Relaxed structures from a DFT study of these cases:
- solid V(S2CNEt2)3; molecular crystal
- gaseous V(S2CNEt2)3

They can include metastable forms, forms that only their symmetry keeps from distorting, and reference structures, such as a clean host or a free molecule. Many lattices were held, and may come from another functional.

The crystal (VC15H30N3S6, net moment 8 μB), relaxed in rev-vdW-DF2 with the lattice free:
{"group": "P2_1/c", "cell": {"a": 13.531, "b": 10.145, "c": 17.019, "beta": 103.58}, "sites": [["C", "4e", 0.0299, 0.6749, 0.542], ["C", "4e", 0.065, 0.2156, 0.1013], ["C", "4e", 0.0833, 0.1378, 0.5916], ["C", "4e", 0.0951, 0.7105, 0.0831], ["C", "4e", 0.1033, 0.6108, 0.4287], ["C", "4e", 0.1607, 0.5232, 0.8352], ["C", "4e", 0.1651, 0.5695, 0.7509], ["C", "4e", 0.2553, 0.1814, 0.3763], ["C", "4e", 0.3387, 0.57, 0.0011], ["C", "4e", 0.3409, 0.5306, 0.9151], ["C", "4e", 0.3436, 0.2114, 0.1386], ["C", "4e", 0.4093, 0.6249, 0.3185], ["C", "4e", 0.4116, 0.6611, 0.6677], ["C", "4e", 0.447, 0.2211, 0.6538], ["C", "4e", 0.4706, 0.717, 0.2046], ["H", "4e", 0.0175, 0.0792, 0.5988], ["H", "4e", 0.0492, 0.1853, 0.9526], ["H", "4e", 0.0577, 0.195, 0.163], ["H", "4e", 0.0587, 0.5807, 0.5708], ["H", "4e", 0.0738, 0.6185, 0.0493], ["H", "4e", 0.0845, 0.6963, 0.1448], ["H", "4e", 0.0911, 0.6127, 0.7213], ["H", "4e", 0.0947, 0.0415, 0.332], ["H", "4e", 0.0985, 0.1149, 0.5321], ["H", "4e", 0.1297, 0.1576, 0.0905], ["H", "4e", 0.1498, 0.1061, 0.6385], ["H", "4e", 0.154, 0.609, 0.8735], ["H", "4e", 0.1764, 0.7287, 0.0875], ["H", "4e", 0.1805, 0.0137, 0.214], ["H", "4e", 0.2236, 0.6459, 0.7534], ["H", "4e", 0.2713, 0.6304, 0.0022], ["H", "4e", 0.2877, 0.2307, 0.5946], ["H", "4e", 0.3161, 0.2032, 0.1946], ["H", "4e", 0.3303, 0.6705, 0.6667], ["H", "4e", 0.3387, 0.0176, 0.5393], ["H", "4e", 0.3401, 0.6195, 0.8777], ["H", "4e", 0.3473, 0.1124, 0.113], ["H", "4e", 0.4063, 0.6303, 0.0269], ["H", "4e", 0.4101, 0.0261, 0.4143], ["H", "4e", 0.4191, 0.6473, 0.6051], ["H", "4e", 0.4368, 0.627, 0.1734], ["H", "4e", 0.4415, 0.5717, 0.7019], ["H", "4e", 0.4432, 0.1233, 0.6814], ["H", "4e", 0.4503, 0.2233, 0.3016], ["H", "4e", 0.4702, 0.2081, 0.5965], ["N", "4e", 0.0268, 0.6658, 0.4551], ["N", "4e", 0.2525, 0.0499, 0.3759], ["N", "4e", 0.4738, 0.7028, 0.291], ["S", "4e", 0.1107, 0.6059, 0.3294], ["S", "4e", 0.1545, 0.2227, 0.8253], ["S", "4e", 0.2057, 0.5362, 0.4932], ["S", "4e", 0.3139, 0.5355, 0.2549], ["S", "4e", 0.3596, 0.2294, 0.928], ["S", "4e", 0.4104, 0.6078, 0.4187], ["V", "4e", 0.2611, 0.035, 0.8749]]}

A free molecule (15 C, 30 H, 3 N, 6 S and 1 V atoms, net moment 2 μB), relaxed in rev-vdW-DF2:
55
pbc="F F F"
H -5.338 2.578 3.288
H -3.852 1.59 3.256
H -5.454 0.8 3.241
H -6.363 0.455 -1.062
H -6.486 -1.321 -1.128
H -5.004 -0.51 -1.702
H 4.757 3.781 -2.165
H 4.502 2.532 -3.409
H 4.082 2.197 -1.705
H 2.016 0.875 -6.085
H 2.168 0.16 -4.46
H 3.375 1.346 -5.034
H 3.552 -1.504 5.215
H 3.374 -0.534 3.728
H 4.411 -1.989 3.732
H 2.526 -5.73 1.119
H 1.074 -4.705 0.961
H 1.644 -5.21 2.577
H -5.897 1.818 0.954
H -4.295 2.589 0.999
H -5.983 -0.59 1.226
H -4.632 -1.532 0.56
H 2.324 4.009 -1.788
H 2.669 4.262 -3.515
H 1.606 3.143 -5.028
H 0.376 1.938 -4.573
H 1.338 -1.947 4.098
H 2.34 -3.418 4.123
H 3.756 -3.833 2.22
H 3.149 -3.342 0.621
S -2.248 -0.949 -0.23
S -1.87 1.715 0.801
S -0.081 0.549 -2.431
S 1.331 2.053 -0.417
S 1.278 -1.774 -0.18
S 0.59 -0.321 2.255
C -2.968 0.443 0.487
C 1.064 1.774 -2.1
C 1.429 -1.642 1.535
N -4.287 0.517 0.755
N 1.695 2.484 -3.058
N 2.145 -2.519 2.258
C -4.88 1.666 2.876
C -5.799 -0.483 -0.943
C 4.089 2.968 -2.489
C 2.308 1.08 -5.043
C 3.475 -1.557 4.119
C 1.967 -4.898 1.572
C -4.873 1.721 1.349
C -5.195 -0.593 0.456
C 2.677 3.515 -2.706
C 1.44 2.204 -4.476
C 2.266 -2.397 3.716
C 2.843 -3.648 1.632
V -0.129 0.184 -0.004

A free molecule (15 C, 30 H, 3 N, 6 S and 1 V atoms, net moment 2 μB), relaxed in rev-vdW-DF2:
55
pbc="F F F"
H -1.054 -1.31 -6.375
H -1.206 -0.203 -4.983
H -2.628 -1.117 -5.563
H -2.438 -4.844 -3.215
H -4.013 -4.684 -2.397
H -2.51 -4.282 -1.522
H -1.453 4.54 4.6
H -0.663 5.353 3.227
H -0.22 3.674 3.643
H -3.203 5.714 -0.987
H -3.972 4.857 0.371
H -3.232 3.93 -0.964
H 3.155 -3.318 4.744
H 2.17 -1.919 4.236
H 3.914 -1.716 4.564
H 6.543 -0.889 0.433
H 5.021 -1.249 -0.427
H 5.762 -2.478 0.635
H -1.482 -3.277 -4.863
H -0.083 -2.336 -4.293
H -3.651 -2.724 -3.932
H -3.696 -2.191 -2.238
H -2.516 2.883 3.031
H -3.001 4.545 2.62
H -0.96 4.774 -0.332
H -1.662 5.724 0.999
H 2.685 -3.393 2.274
H 4.429 -3.214 2.576
H 5.325 -0.963 2.633
H 4.585 0.234 1.548
S 0.329 -0.761 -2.288
S -1.928 -1.314 -0.581
S -0.565 2.267 -0.73
S -0.982 1.14 1.93
S 2.367 0.347 0.24
S 0.842 -1.82 1.379
C -1.211 -1.488 -2.139
C -1.136 2.501 0.881
C 2.366 -1.056 1.243
N -1.813 -2.159 -3.14
N -1.664 3.665 1.292
N 3.481 -1.513 1.846
C -1.54 -1.165 -5.399
C -3.012 -4.237 -2.498
C -1.053 4.389 3.586
C -3.132 4.828 -0.339
C 3.156 -2.395 4.144
C 5.572 -1.401 0.512
C -1.172 -2.303 -4.45
C -3.126 -2.787 -2.965
C -2.146 3.851 2.666
C -1.789 4.816 0.388
C 3.451 -2.717 2.681
C 4.773 -0.841 1.687
V -0.014 0.031 0.011
